Pd2CoSi [No. 62] | r²SCAN | atomic volume: 13.7 A^3/atom
CuCd3Os4O14 [No. 5] | r2SCAN+U | atomic volume: 11.8 A^3/atom